DFT results

compound & symmetry & system & functional & remark & surface energy σ [J/m²] \\
\hline
LaGaTe2 & Pmc21 & (011) surface & r²SCAN & perhaps lowered by a distortion & 0.4 \\
BPSi2(213) & I-42d & - & r²SCAN & may be polar & 1.9 \\